Zr2Ti2Nb2Ni9 intermetallic (space group P1, #1) by r2SCAN meta-GGA => calculated density 8.069 g cm⁻³, mean nearest-neighbour (NN) spacing 2.486 Å, a 6.003 Å, unit-cell edge length b 6.031 Å, unit-cell edge length c 7.057 Å, mean Nb–neighbor distance (12 nearest neighbors) 2.695 Å
CaMgAg3AuIn2 (space group Cm, #8) by DFT (PBEsol) => calculated density 8.643 g cm⁻³, mean nearest-neighbour (NN) spacing 2.848 Å, mean Au–neighbor distance (11 nearest neighbors) 3.030 Å, mean Ag–neighbor distance (11 nearest neighbors) 3.047 Å
Zr2GeSiO8 (space group P2/m) by r2SCAN meta-GGA => calculated density 5.313 g cm⁻³, mean nearest-neighbour (NN) spacing 1.890 Å, a 4.614 Å, unit-cell edge length b 3.017 Å, unit-cell edge length c 9.237 Å, conventional unit-cell parameter β 91.64 degrees
CsRbCa2H6 (cesium rubidium calcium hydride) (space group Fm-3m, #225) by HSE06 hybrid DFT => calculated density 2.646 g cm⁻³, mean nearest-neighbour (NN) spacing 2.476 Å, a 9.145 Å, mean Rb–neighbor distance (12 nearest neighbors) 3.233 Å, mean Cs–neighbor distance (12 nearest neighbors) 3.233 Å
NaCu2CaYS4 (space group P-42m, #111) by r2SCAN meta-GGA => calculated density 3.184 g cm⁻³, mean nearest-neighbour (NN) spacing 2.539 Å, a 5.877 Å, unit-cell edge length c 6.150 Å, mean Na–neighbor distance (4 nearest neighbors) 2.801 Å, mean Cu–neighbor distance (4 nearest neighbors) 2.477 Å
IrPd2AgO6 (space group R3) by r2SCAN meta-GGA => calculated density 8.593 g cm⁻³, mean nearest-neighbour (NN) spacing 2.016 Å, a 5.283 Å, unit-cell edge length c 14.61 Å, mean Pd–neighbor distance (6 nearest neighbors) 2.112 Å
Ti4Mn2Rh4Au2AlGa3 (space group Fmm2, #42) by r2SCAN meta-GGA => calculated density 9.833 g cm⁻³, mean nearest-neighbour (NN) spacing 2.594 Å, a 8.450 Å, unit-cell edge length b 8.464 Å, unit-cell edge length c 12.68 Å, mean Ga–neighbor distance (13 nearest neighbors) 2.776 Å
La2Zn2AlIn intermetallic (space group Cm, #8) by r2SCAN meta-GGA => calculated density 6.276 g cm⁻³, mean nearest-neighbour (NN) spacing 2.861 Å, mean Al–neighbor distance (4 nearest neighbors) 2.774 Å, mean In–neighbor distance (4 nearest neighbors) 2.854 Å
BaSrBi2O6 (barium strontium bismuth oxide) (space group Cm, #8) by HSE06 hybrid DFT => calculated density 7.673 g cm⁻³, mean nearest-neighbour (NN) spacing 2.222 Å, a 10.47 Å, unit-cell edge length b 6.097 Å, unit-cell edge length c 6.116 Å, conventional unit-cell parameter β 125.0 degrees
CoSi (cobalt silicide) (space group C2/m, #12) by r2SCAN meta-GGA => calculated density 6.268 g cm⁻³, mean nearest-neighbour (NN) spacing 2.307 Å, a 10.88 Å, unit-cell edge length b 3.634 Å, unit-cell edge length c 4.764 Å, conventional unit-cell parameter β 101.6 degrees; vs experiment: CoSi (cubic, P213): density = 6.65 g/cm³
SnGeSiC7 (space group Cm, #8) by r2SCAN meta-GGA => calculated density 5.231 g cm⁻³, mean nearest-neighbour (NN) spacing 1.676 Å, a 15.67 Å, unit-cell edge length b 2.970 Å, unit-cell edge length c 4.295 Å, conventional unit-cell parameter β 105.4 degrees
Hf2TiSnS6Se2 (space group Cm) by r²SCAN+D3(BJ) => calculated density 5.369 g cm⁻³, mean nearest-neighbour (NN) spacing 2.504 Å, a 11.89 Å, unit-cell edge length b 7.272 Å, unit-cell edge length c 8.625 Å, conventional unit-cell parameter β 133.5 degrees
In5Ga3P4As4 (space group Cm, #8) by HSE06 hybrid DFT => calculated density 5.012 g cm⁻³, mean nearest-neighbour (NN) spacing 2.473 Å, a 13.59 Å, unit-cell edge length b 8.217 Å, unit-cell edge length c 9.870 Å, conventional unit-cell parameter β 133.5 degrees
Hf3SnS8 (space group R-3m) by r2SCAN meta-GGA => calculated density 5.420 g cm⁻³, mean nearest-neighbour (NN) spacing 2.551 Å, a 7.317 Å, unit-cell edge length c 18.05 Å, mean Sn–neighbor distance (6 nearest neighbors) 2.578 Å, mean Hf–neighbor distance (6 nearest neighbors) 2.550 Å
MgHg3O2S2 (space group C2, #5) by r2SCAN meta-GGA => calculated density 7.452 g cm⁻³, mean nearest-neighbour (NN) spacing 2.210 Å, a 11.94 Å, unit-cell edge length b 5.507 Å, unit-cell edge length c 5.399 Å, conventional unit-cell parameter β 114.9 degrees
Lu6PS4 (space group Cmcm) by r2SCAN meta-GGA => calculated density 9.038 g cm⁻³, mean nearest-neighbour (NN) spacing 2.650 Å, a 3.739 Å, unit-cell edge length b 12.35 Å, unit-cell edge length c 19.24 Å, mean P–neighbor distance (8 nearest neighbors) 2.901 Å
RhSnPb (space group Ima2) by r2SCAN meta-GGA => calculated density 11.34 g cm⁻³, mean nearest-neighbour (NN) spacing 2.820 Å, mean Sn–neighbor distance (15 nearest neighbors) 3.296 Å, mean Pb–neighbor distance (15 nearest neighbors) 3.304 Å
ScPdCu4 (space group F-43m) by r2SCAN meta-GGA => calculated density 8.338 g cm⁻³, mean nearest-neighbour (NN) spacing 2.560 Å, a 6.862 Å, mean Cu–neighbor distance (6 nearest neighbors) 2.426 Å
Co3Cu3Ni2 intermetallic (space group P2/m, #10) by DFT (PBEsol) => calculated density 9.369 g cm⁻³, mean nearest-neighbour (NN) spacing 2.450 Å, a 4.964 Å, unit-cell edge length b 3.498 Å, unit-cell edge length c 5.493 Å, conventional unit-cell parameter β 115.7 degrees
Sc3TiCo16Au4 intermetallic (space group P-43m, #215) by r2SCAN meta-GGA (remark: doubtful) => calculated density 10.05 g cm⁻³, mean nearest-neighbour (NN) spacing 2.522 Å, a 6.811 Å, mean Ti–neighbor distance (16 nearest neighbors) 2.821 Å, mean Sc–neighbor distance (16 nearest neighbors) 2.866 Å
Ba3SrCu2Si4O14 (space group Cm, #8) by HSE06 hybrid DFT => calculated density 4.461 g cm⁻³, mean nearest-neighbour (NN) spacing 1.813 Å, a 11.63 Å, unit-cell edge length b 11.77 Å, unit-cell edge length c 5.238 Å, conventional unit-cell parameter β 90.35 degrees
Cd2ZrO4 (space group P4322) by r2SCAN meta-GGA => calculated density 6.274 g cm⁻³, mean nearest-neighbour (NN) spacing 2.130 Å, a 6.629 Å, unit-cell edge length c 9.155 Å, mean Zr–neighbor distance (6 nearest neighbors) 2.117 Å
HfZr2AlC (hafnium zirconium aluminum carbide) (space group Cmc2_1, #36) by r2SCAN meta-GGA => calculated density 7.425 g cm⁻³, mean nearest-neighbour (NN) spacing 2.414 Å, a 3.386 Å, unit-cell edge length b 11.58 Å, unit-cell edge length c 9.127 Å, mean Zr–neighbor distance (2 nearest neighbors) 2.320 Å
La5NO2Se4 (space group C2/m) by r2SCAN meta-GGA => calculated density 6.121 g cm⁻³, mean nearest-neighbour (NN) spacing 2.618 Å, a 16.24 Å, unit-cell edge length b 4.163 Å, unit-cell edge length c 17.31 Å, conventional unit-cell parameter β 101.6 degrees